Mo_Nb in NbSi2(10-12) (Si-terminated, site depth 1.2 Å) was studied in r²SCAN+rVV10 on rescaled rev-vdW-DF2 geometries (remark: the same calculation in rev-vdW-DF2 missed its lab check on pure metals), where its substitutional energy of Mo at the Nb site (μ_Mo and μ_Nb from the pure solids) equals 0.36 eV and its segregation energy ΔE_seg referenced to a like site 4.1 Å beneath the surface (negative values favour this site) equals 0.00 eV.
Within HSE06 on r²SCAN geometries, an O atom (bonded to 1 Ga and 2 Zn; 3.04 Å from the defect) at an O vacancy holding two H (charge +2; as one H on metal and a hydroxyl; the missing O was bonded to 2 Ga and 1 Zn; nearest metals Ga at 1.8 Å, Ga at 1.9 Å, Zn at 2.1 Å, Ga at 2.5 Å and Ga at 3.7 Å) in amorphous indium gallium zinc oxide with an atomic ratio of In:Ga:Zn = 2:1:1 (remark: such values missed their lab check; a learned potential made the glass) is found to have a ¹⁷O quadrupole coupling constant (C_Q) of 5.61 MHz.
Within rev-vdW-DF2//r²SCAN+rVV10, the reaction Si4H10(g) → Si2H5* + Si2H5* (dissociative adsorption) at two neighbouring rebonded atoms at a step's foot (bare Si and bare Si) on otherwise H-terminated Si(001)-(2×1) with rebonded SB steps (4.73 nm² cell) (remark: r2SCAN+rVV10 missed its lab check on barriers; a barrierless path may exist; a lower path may exist) is found to have a surface reaction barrier from the adsorbed reactant, E_act of 0.32 eV, a transition-state energy relative to the separated reactants of -0.61 eV, a reverse barrier height Eb,rev of 2.21 eV and an overall energy barrier (largest rise from any state to a later one) of 0.32 eV.
Within DFT (LDA), cubic rocksalt (B1) AlN with zinc and vanadium substituting 16.7% and 8.33% of the cations, respectively (stress-free, one quasi-random Al36Zn8V4N48 cell) (remark: the same calculation in r2SCAN+rVV10 missed its lab check) is found to have a total energy relative to the wurtzite structure of 260.3 meV per formula unit.